HSE06 predicts that ordered PbZnSe₁.₅Te₀.₅ (C2) has a theoretical band gap E_g of 1.32 eV.